DFT results

Si (silicon) in Fd-3m, cubic, Hf substituting for Si at the Lomer dislocation, Burgers vector 1/2⟨110⟩, line along ⟨110⟩, glide plane (001), core structure: 5/7 ring, one defect per 15.4 Å of line by HSE06 on r²SCAN geometries (remark: not checked against measurements; the crystal between the cell's cores is strongly sheared) -> thermodynamically stable defect charge state at the core, midgap Fermi level 0.00 e, equilibrium charge state q in the bulk for EF = E_VBM + Eg/2 0.00 e
aqueous Ge-O scission with HF₂⁻ as the etching species (Ge(OH)₃-OGe(OH)₃ cluster for GeO₂), 4 additional explicit water molecules, 1 M etchant, associative mechanism by B3LYP-D4/C-PCM (remark: this method missed its lab check) -> free energy difference at 25 °C between the two points that fix the ωB97M-V barrier (upper minus lower) 5.8 kJ/mol
zinc-blende GaP in F-43m, Pd migration by the interstitial mechanism, path: the lowest for long-range travel, charge 0 by DFT (PBEsol) (remark: not checked against measurements) -> minimum eigenvalue of ΔPij = Pij(saddle) − ⟨Pij(ground state)⟩, averaged over orientations, P being the elastic dipole tensor (positive for expansion) -0.4 eV, ΔP2 (ΔP1 ≤ ΔP2 ≤ ΔP3), principal values of the saddle-point elastic dipole minus the orientation-averaged ground-state dipole, positive = expansive 1.6 eV, largest principal value of the saddle-point elastic dipole tensor relative to the orientationally averaged ground-state dipole tensor (positive for lattice expansion) 2.8 eV
cubic Y2O3 in Ia-3, Ge on Y's site, on the Y site with 6 O neighbours at a mean 2.28 Å, net spin 1 μB at charge 0 and 0 μB at charge -1 by HISS (remark: one charge is never the lowest (negative U); the host also self-traps holes; such values missed their lab check) -> vertical photoluminescence energy for hole capture at charge -1 2.14 eV, vertical optical ionization energy, hole to the valence band, initial charge state 0 5.51 eV